{"formula": "orthorhombic KFeO₄C", "sg": "Pnma, #62", "xc": "r²SCAN+U", "maximum local magnetic moment [μ_B]": 3.76, "μ_0M [T]": 0.00, "energy change from FM to the most stable non-FM ordering [meV per magnetic atom]": -130.6}
{"formula": "Bi2Ni2O5", "sg": "P21212", "xc": "r²SCAN+U+rVV10", "maximum local magnetic moment [μ_B]": 1.62, "μ_0M [T]": 0.00, "energy change from FM to the most stable non-FM ordering [meV per magnetic atom]": -37}
{"formula": "monoclinic NiLu₂O₄", "sg": "P2₁/c, #14", "xc": "r²SCAN+U", "maximum local magnetic moment [μ_B]": 1.66, "μ_0M [T]": 0.00, "energy change from FM to the most stable non-FM ordering [meV per magnetic atom]": -37}
{"formula": "monoclinic V₂SnO₅", "sg": "C2/c, #15", "xc": "r²SCAN+U+rVV10", "maximum local magnetic moment [μ_B]": 1.45, "μ_0M [T]": 0.00, "energy change from FM to the most stable non-FM ordering [meV per magnetic atom]": -30}